First-principles data

Crystal, Space group, Functional, "abs. cross section per particle volume (small sphere in water, 400–700 nm) [μm²/μm³]", "abs. cross section per particle volume (small sphere in water, 700–1350 nm) [μm²/μm³]"
GaMoCo2, Fm-3m, r2SCAN, 5.8, 2.0
Ti5Si3B, P63/mcm, r2SCAN, 14, 5.6
Ga2Ag4La, Cmmm, r2SCAN, 25, 5.4
Ta3BC2, I4/mmm, r2SCAN, 14, 10